We ran DFT-r2SCAN on P segregated at the Σ7 (321)[-111] symmetric tilt grain boundary in fcc Ir (one solute per 0.83 nm² of boundary area) (remark: not checked against measurements) and found that its E_seg^FS (substitutional site in bulk Ir → most stable site on either fracture surface, negative = bound) is -3.84 eV.